First-principles data

## PtIrF8 [P21, no. 4]
PBE results
volume: 17.5 Å^3/atom

## MgPd2Ga [Fm-3m]
PBE results
volume: 15.4 Å^3/atom

## Hf4B2O [P-3m1]
r2SCAN results
volume: 14.0 Å^3/atom

## Sc2Ni3GeSi4 [Ibam, no. 72]
r2SCAN results
volume: 14.2 Å^3/atom